First-principles data

hexagonal AsAuYb (P6_3/mmc, no. 194); DFT (r2SCAN); D(EF) with spin-orbit interaction 0.44 per eV per atom
tetragonal GeIr2LaSi (I4mm, no. 107); DFT (r2SCAN); D(EF) with spin-orbit interaction 0.31 per eV per atom
BaCa2Au2 (Cmc21); DFT (r2SCAN); D(EF) with spin-orbit interaction 0.60 per eV per atom
monoclinic Hf2N6ScZr3 (C2/m, no. 12); DFT (r2SCAN); D(EF) with spin-orbit interaction 0.27 per eV per atom; cohesive energy with SOC 7.12 eV per atom
Zr5AlSb3 (P63/mcm); DFT (r2SCAN); D(EF) with spin-orbit interaction 0.43 per eV per atom
Li3Cd2PtO6 (C2/m); DFT (r2SCAN); D(EF) with spin-orbit interaction 0.51 per eV per atom
tetragonal AgHfMgZr (P4mm, no. 99); DFT (r2SCAN); D(EF) with spin-orbit interaction 0.36 per eV per atom
BaRhNp2S4 (Cmcm); DFT (r2SCAN); D(EF) with spin-orbit interaction 0.39 per eV per atom
trigonal Au4In2Sr3Zn2 (P-3m1, no. 164); DFT (r2SCAN); D(EF) with spin-orbit interaction 0.51 per eV per atom
tetragonal Mg2Pd5Sb2 (P4/mmm, no. 123); DFT (r2SCAN); D(EF) with spin-orbit interaction 0.35 per eV per atom
orthorhombic AgInSn (Ima2, no. 46); DFT (r2SCAN); D(EF) with spin-orbit interaction 0.40 per eV per atom
tetragonal CoPt3 (I4/mmm, no. 139); DFT (r2SCAN); D(EF) with spin-orbit interaction 1.03 per eV per atom; cohesive energy with SOC 5.10 eV per atom